r²SCAN run on Mg3Cd2Zn3S8 (space group #35) finished: direction-averaged hole mass mh (harmonic mean) = 0.561 m_0
GGA-PBEsol run on Na4TiSnO6 (space group #5) (remark: doubtful) finished: direction-averaged hole mass mh (harmonic mean) = 3.266 m_0